Calculated properties

With r2SCAN, we obtain for Y3RhAl5 [No. 189] a formation energy of -0.7 eV atom⁻¹.

Calculations on Fe3Cr8S16 [No. 115] (element: Fe) with r2SCAN+U+V (U and V by linear response) yield a largest magnetic moment on any atom calculated with r2SCAN+U+V of 3.86 μ_B.